First-principles data

According to HSE06, C substituting for P (site 1 of 3) in Ta5NbAs3P3 (space group P3m1) (1 in 9) has a density of states within about 0.4 eV of the Fermi energy of 0.156 states/eV per atom.
At the vdW-DF2 level, LaSO (space group Cmce) (remark: doubtful) shows a direction-averaged hole mass m_h (harmonic mean) of 0.733 mₑ.
According to HSEsol, Ba2SrFeO6 (space group I4/m) has a calculated bandgap energy of 0.00 eV.
At the BEEF-vdW level, Sr4RuGaO8 (space group Cmmm) (remark: not the ground state) shows a largest single-site spin moment (m_max) of 1.931 μ_B.
At the optPBE-vdW level, a nanosheet of TiSn2TaS8 (space group P2/m) (3-layer) (remark: doubtful: the cells may differ in a second way, such as a distortion that only some of them made, so their differences needn't come from the stated change) shows a cleavage energy of 0.32 J m⁻².
According to PBEsol, neutral As_Rh (12-fold site) in SrRh6GeAs3 (space group P-6m2) (33-atom supercell, elemental reference states) has a formation energy E_f of 2.12 eV.
At the PBEsol level, Pt substituting for Pd (site 2 of 3) in Pd3Au2Cu3 (space group Pmmm) (1 in 12) shows a substitution energy E_sub of 0.11 eV.
At the HSE06 level, a CaPd4In2(100) slab (space group P42/mnm) (3.9 Å thick layer) shows a calculated bandgap energy of 0.00 eV.
At the PBEsol level, a Cu2GeSSe2(100) slab (space group Cmc21) (5.8 Å thick layer) shows a surface energy of 0.27 J m⁻².
According to r²SCAN, a Sr5SnSe6(010) slab (space group C2/m) (13.1 Å thick layer) has a mean nearest-neighbour (NN) spacing of 2.980 Å, a vertical distance between the film's topmost and bottommost nuclei of 11.11 Å and a minimum nearest-neighbour distance of 2.852 Å.
At the HSE06 level, TaPtZn2 (space group P4mm) shows a calculated bandgap energy of 0.00 eV.
According to SevenNet-l3i5 (machine-learned potential), a neutral Hg-on-Ba antisite (7-fold site) in Ba2HgSb2 (space group Cmc21) (30-atom cell, from the pure elements) has a formation energy E_f of 2.30 eV.
At the HSE06 level, a (001) film of InSe (about 9 Å thick, with Pb for the outermost In) shows a density of states within about 0.2 eV of the Fermi energy of 0.234 states/eV per atom.
At the r²SCAN level, Pd_Ni in Co2NiAg (space group P4/mmm) (substituted fraction x = 1/8) shows a density of states within about 0.4 eV of the Fermi energy of 0.909 states/eV per atom, a spin polarization near the Fermi level of -69.61 %, a total spin magnetic moment of the cell of 36.09 μ_B and a largest single-site spin moment (m_max) of 2.061 μ_B.
At the PBEsol level, neutral Sn_Ga (4-fold site) in Ca2Au4Ga3Sn (space group P-4m2) (30-atom supercell, elemental reference states) (remark: doubtful: it relaxed to a cell whose proportions differ from the given one's by over 8%) shows a formation energy E_f of 0.13 eV.
At the r2SCAN+SOC level, neutral v_V in V6WSi (space group Pm-3) (32-atom supercell, elemental reference states) shows a formation energy E_f of 3.10 eV.
At the r2SCAN+rVV10 level, the (11-20) surface of hexagonal CsVCl3 (space group P63/mmc) (14.4 Å film) (remark: not the ground state; doubtful: it includes the strain energy of another functional's geometry) shows a surface energy of 0.26 J m⁻².
At the PBEsol+DMFT level, Zr3VO (space group Cmcm) shows a largest lasting magnetic moment of any d shell in the paramagnetic regime of 1.372 μ_B, a largest unscreened (instantaneous) d-shell local moment of 2.296 μ_B and an effective mass enhancement of 1.956.
According to HSE12s+SOC, the (001) surface of Ta2MoO6 (space group P42/mnm) (8.5 Å film) has a surface energy of 2.48 J m⁻².
At the r²SCAN level, a MoGeSi(101) slab (space group P4/nmm) (12.4 Å thick layer) shows a density of states within about 0.2 eV of the Fermi energy of 0.353 states/eV per atom.
According to SevenNet-0+D3(BJ) (machine-learned potential), Sb_Si in Cd4SiSe6 (space group Cc) (substituted fraction x = 1/4) has a substitution energy E_sub of 1.48 eV.
According to HISS, a neutral Co vacancy in a sheet of CoTeMoO6 (36-atom cell) (remark: not the ground state; doubtful) has an E_vac − E_VBM of 9.15 eV.
According to r2SCAN+rVV10, Sb substituting for Nb in Ba2LaNbO6 (space group C2/m) (1 in 4) has a substitution energy E_sub of 4.23 eV.
At the PBEsol+DMFT level, Bi substituting for Te (3-fold site) in Cr4VTe8 (space group P-3m1) (1 in 16) shows a largest lasting magnetic moment of any d shell in the paramagnetic regime of 3.757 μ_B and a largest unscreened (instantaneous) d-shell local moment of 3.937 μ_B.
According to r²SCAN, a Ru3Ir3Co(11-20) slab (space group R3m) (6.7 Å thick layer) (remark: doubtful) has an E_vac − E_F of 4.50 eV.
At the PBEsol level, Ga_Zn (site 2 of 2) in MgBe2Zn2S5 (space group R3m) (substituted fraction x = 1/6) shows a substitution energy E_sub of 1.82 eV.
At the HSE12s+SOC level, a La2Ni2Zn(100) slab (space group Immm) (4.3 Å thick layer) shows a density of states within about 0.2 eV of the Fermi energy of 1.027 states/eV per atom.
According to PET-MAD-S 1.6 (machine-learned potential), a ZrTa5C6(010) slab (space group Cmmm) (20.1 Å thick layer) has a surface energy of 1.57 J m⁻².
At the PBEsol level, an orthorhombic YVO3(001) slab (10.4 Å thick layer) shows a surface energy of 1.50 J m⁻².
At the r²SCAN level, NbMo2 (space group I4/mmm) shows a cell parameter a of 3.192 Å, a c-axis lattice parameter of 9.621 Å, a crystal density of 9.646 g/cm^3, a mean nearest-neighbour (NN) spacing of 2.748 Å and a minimum nearest-neighbour distance of 2.727 Å.
According to HSE06, Mg3CdHf4Pt6 (space group Pm) has a calculated bandgap energy of 0.00 eV.
According to r2SCAN+rVV10, Sc4P2SeS (space group C2/c) (remark: doubtful: it includes the strain energy of another functional's geometry) has an enthalpy of mixing ΔH_mix from the Pmmn end members Sc2PSe and Sc2PS of 2.925 meV per atom.